First-principles data

formula, space group, theory, volume [Å³/atom]
AgAu, R-3m, PBEsol, 16.8